According to r2SCAN+D3(BJ), a substitutional phosphorus impurity at the carbon site (PC) in tetragonal C2SiTi in P-4m2, no. 115 (12.5% P doping) has a calculated widest band gap in the vicinity of the Fermi level of 0.271 eV and a calculated occupied-unoccupied gap of 0.000 eV.
In the lab, bulk AsFeSe (arsenopyrite type, P21/c) shows a band gap of 0.6 eV (ceramic, thermal gap, from data at 600-900 K, resistivity versus temperature). At the DFT (r2SCAN) level, the monoclinic AsFeSe(010) surface in P21/c, no. 14 (thickness t = 11.6 Å) (remark: doubtful: the gap is so narrow that the bands may be crossed or inverted) shows a calculated E_g of 0.07 eV.
According to MACE-MPA-0+D3(BJ) (machine-learned potential), a sheet of HfZrS2Te2 in P2/m (1 layer) has a formation energy of -1.11 eV per atom.
According to MACE-MPA-0+D3(BJ) (machine-learned potential), orthorhombic HgS3Zn2 in Fdd2, no. 43 has a formation energy of -0.64 eV per atom.
At the hybrid DFT (HSE06) level, the hexagonal CaGe2LaNi4(11-20) surface in P-6m2, no. 187 (thickness t = 8.1 Å) shows a calculated E_g of 0.00 eV.
According to r2SCAN+SOC, the (10-10) surface of RhAl2 in P-62m (12.3 Å film) has a WF of 4.65 eV.
According to r2SCAN+SOC, the rhombohedral Ag3Mg2Sc2(0001) surface in R-3m, no. 166 (thickness t = 14.2 Å) has a WF of 3.70 eV.
At the vdW-DF-cx level, Au substituting for Cu in Ir7Cu in Fm-3m (1 in 4) (remark: doubtful: it includes the strain energy of another functional's geometry) shows a substitution energy E_sub of 0.95 eV.